With PBEsol ΔSCF on r2SCAN+rVV10 geometries, we obtain for a C atom (bonded to H and 2 C, and to 2 Co of the surface; one of 2 alike) of intact adsorbed RuCp2 on bare Co(0001) (coverage 1.19 per nm²) (remark: its lab check passed, but had no case like this; partly dissociated, with a bond stretched by over 18%; at best metastable, as a reacted form is lower) a core-level C 1s binding energy (from the Fermi level, calibrated to one measured line) of 284.42 eV.
With LAK on r2SCAN geometries, we obtain for a Ga atom (bonded to 4 O; 3.64 Å from the defect) at interstitial H (charge -1; as H on metal; nearest metals Zn at 1.6 Å, Zn at 2.0 Å, Zn at 2.7 Å, Zn at 2.9 Å and Zn at 3.0 Å) in amorphous oxide of Ga and Zn in the atomic ratio 1:2 (remark: such values missed their lab check; a learned potential made the glass; usually not the lowest form at this charge; includes a lasting rearrangement of the glass) a quadrupole coupling C_Q of ⁷¹Ga of 13.1 MHz.
With RPBE, we obtain for Ti diffusion along the Σ19 (331)[1-10] symmetric tilt grain boundary in fcc Al (remark: the same calculation in r2SCAN missed its lab check) an activation energy including any defect formation (along [1-10]) of 1.11 eV, an activation energy including any defect formation (along [11-6]) of 1.45 eV, an activation energy in the easiest direction minus the bulk's of -0.95 eV and an activation energy in the easiest direction minus the bulk's, plus the segregation energy of -0.98 eV.
With r2SCAN meta-GGA, we obtain for Re (P6<sub>3</sub>/mmc, No. 194) (shear plane (10-10), shear direction [-12-10], remaining stresses zero) (remark: in r2SCAN the structure is unstable, or nearly so, even before it's strained) a strain normal to the plane (at 1.4% shear strain) of 0.0 %, a strain normal to the plane (at 3.5% shear strain) of 0.2 %, a strain normal to the plane (at 7% shear strain) of 0.8 %, a strain normal to the plane (at 10.5% shear strain) of 2.0 %, a strain normal to the plane (at 12.2% shear strain) of 2.6 % and a strain normal to the plane (at 14% shear strain) of 3.2 %.
Calculations on the ligand transfer F* + Al(CH3)3 → CH3* + AlF(CH3)2, which hands CH3 to a top La atom (originally bonded to 9 F; already with 2 CH3 in place of as many F) on LaF<sub>3</sub> (0001) (1.33 nm² surface cell) with r2SCAN+rVV10 yield a C-La distance at the transition state (a bond that the reaction forms) of 2.68 Å, a Al-F distance at the transition state (a bond that the reaction forms) of 1.77 Å, a Al-C distance at the transition state (a bond that the reaction breaks) of 2.74 Å, a F-La distance at the transition state (a bond that the reaction breaks, shorter of two) of 2.52 Å, a F-La distance at the transition state (a bond that the reaction breaks, longer of two) of 2.57 Å and a lower bound on the transition state's imaginary frequency of 186 cm-1.
With PBEsol on HSE06 geometries, we obtain for a C-on-O substitution neighboring a Lu-on-Hf substitution in m-HfO<sub>2</sub> (charge 0, spin 1/2, on the O site with 3 Hf at a mean 2.08 Å, about C1 symmetry, nucleus: Hf with 6 O at 2.07 to 2.27 Å and 1 C at 2.22 Å, 2.22 Å from the atom with the most spin) a net spin on the atom (in its Voronoi cell) of 0.020 electrons.
Calculations on the TiN (113) surface (Fm-3m, No. 225) (unreconstructed, vicinal to (111) with Ti termination, second-lowest PBEsol edge termination at midpoint chemical potentials, Ti the least coordinated atom (3 neighbours), edge N-rich by 0.33 atoms per period relative to crystal and terraces) with DFT (PBEsol) (remark: not checked against measurements) yield a surface energy (chemical potentials midway between the pure elements' limits) of 2.95 J/m².
Calculations on a surface O atom (bonded to 2 H and Al; donating an H bond to O; 0.3 Å below the adsorbate-free surface's top heavy atom) beside intact adsorbed MeOH on hydroxylated α-Al<sub>2</sub>O<sub>3</sub>(0001) (5.1 terminal OH/nm², 5.1 bridging OH/nm²) (surface coverage 0.73 nm⁻²) with r2SCAN ΔSCF on r2SCAN+rVV10 geometries (remark: a bond of the surface opens) yield a core-level O 1s binding energy (from the vacuum level of the adsorbate-free surface, calibrated to one measured line) of 539.77 eV, a core-level O 1s binding-energy shift (relative to the substrate's own line) of 3.25 eV, an initial-state part of the O 1s shift (relative to the substrate's own line) of 2.12 eV and a final-state (screening) part of the O 1s shift (relative to the substrate's own line) of 1.13 eV.
Calculations on an Al-on-Zr substitution neighboring a N-on-O substitution in ordered Hf<sub>0.5</sub>Zr<sub>0.5</sub>O<sub>2</sub> (Pc, No. 7) (polar orthorhombic phase, Hf and Zr in alternate (001) planes, charge -1, spin 1/2, on the O site with 1 Hf and 2 Zr at a mean 2.11 Å, about C1 symmetry, nucleus: Zr with 6 O at 2.02 to 2.35 Å and 1 N at 2.25 Å, 2.25 Å from the atom with the most spin) with DD-PBE0 on HSE06 geometries (remark: the isotropic part is numerically unsure by about 3 MHz; the isotropic part lacks core polarization) yield an isotropic ⁹¹Zr hyperfine coupling a of 10.1 MHz.
With PBE0-D3(BJ)//ωB97X-D3(BJ), we obtain for the gas-phase dissociative ionization e⁻ + Si(OMe)3(dmp) → Si(OMe)2(dmp) + OCH3⁺ (rearranged) + 2 e⁻ (dmp: 3-dimethylaminopropyl) (remark: not checked against measurements) a thermochemical threshold energy at 0 K of 12.14 eV.
Calculations on Na in an interstitial position in bixbyite In<sub>2</sub>O<sub>3</sub> (charge state +1, free-carrier scattering neglected, defect concentration 1 × 10²⁰ cm⁻³) with PBEsol (partly with r2SCAN force constants) + T-matrix and Boltzmann transport (remark: the same calculation in r2SCAN missed its lab check on dopants that give free carriers; the defect's scattering is probably a little low) yield a mean phonon-defect scattering rate from the force-constant change alone (0.5 THz) of 0.014 ns⁻¹, a mean phonon-defect scattering rate from the force-constant change alone (1 THz) of 0.28 ns⁻¹, a mean phonon-defect scattering rate from the force-constant change alone (1.5 THz) of 1.8 ns⁻¹, a mean phonon-defect scattering rate from the force-constant change alone (2 THz) of 7.5 ns⁻¹, a mean phonon-defect scattering rate from the force-constant change alone (3 THz) of 58 ns⁻¹ and a mean phonon-defect scattering rate from the force-constant change alone (4 THz) of 69 ns⁻¹.
Calculations on the reaction 5 Al(CH3CH(CH2)CH3)3(g) + Ni(Me-amd)2(g) → NiAl3(s) + 2 Al(CH3CH(CH2)CH3)2(Me-amd)(g) + 11 CH3C(CH2)CH3(g) + 11/2 H2(g) (Me-amd: N,N'-dimethylacetamidinate) with ωB97M(2) with measured sublimation enthalpies and rev-vdW-DF2's formation energy of the solid (remark: the same calculation in ωB97M-V missed its lab check) yield a reaction enthalpy at 298 K of 2.45 eV.
Calculations on Fe on Ga's site with added H near the interface of SiO2 on the polar faces of GaN (interface 1 (SiO<sub>2</sub> on Ga-polar GaN(0001)), 3.2 Å into the GaN) with HSE06 hybrid DFT (remark: one site in one model; its depth differs with its charge; not checked against measurements) yield a binding energy (positive if bound) relative to a free H atom (charge +1 before and after) of 3.69 eV, a binding energy (positive if bound) relative to a free H atom (charge 0 before and after) of 2.49 eV, a binding energy (positive if bound) relative to a free H atom (charge -1 before and after) of 1.62 eV, a binding energy (positive if bound) relative to a free H atom (Fermi level at the VBM of GaN) of 3.58 eV, a binding energy (positive if bound) relative to a free H atom (Fermi level at mid-gap of GaN) of 2.49 eV and a binding energy (positive if bound) relative to a free H atom (Fermi level at the CBM of GaN) of 1.70 eV.
With rev-vdW-DF2, we obtain for the reaction CH3CH2OH* → CH3CHOH* + H* on Rh(111) precovered with 3.0 CH2CHCH2 per nm² (1.01 nm² cell) (remark: this method missed its lab check on clean surfaces' barriers; any barrier to entering the layer is left out) an energy of the transition state relative to the gas-phase reactant of 0.11 eV.
Calculations on SiH<sub>2</sub>I adsorbed on the I-precovered (5.1 nm⁻²), Co/Si-terminated CoSi(100) surface (surface cell area 1.17 nm²) with r2SCAN+rVV10//rev-vdW-DF2 (remark: the same calculation in rev-vdW-DF2 missed its lab check on clean surfaces; the search may have missed a lower arrangement of the layer; the slab's lower magnetic state isn't used) yield a formation energy (against SiH4(g), HI(g) and H2(g)) of -0.79 eV and a change in adsorption energy from the clean surface (positive if weaker) of 2.23 eV.
Calculations on an O atom (bonded to 2 Ga and 1 Zn; 3.55 Å from the defect) at an O vacancy (charge +2; the missing O was bonded to 2 Ga and 1 Zn; nearest metals Ga at 1.9 Å, Ga at 2.1 Å, Zn at 2.5 Å, Ga at 3.4 Å and Ga at 3.5 Å) in amorphous oxide of Ga and Zn in the atomic ratio 2:1 with LAK on r2SCAN geometries (remark: such values missed their lab check; a learned potential made the glass; the sign means little, as η is near 1) yield a quadrupole coupling C_Q of ¹⁷O of -3.03 MHz.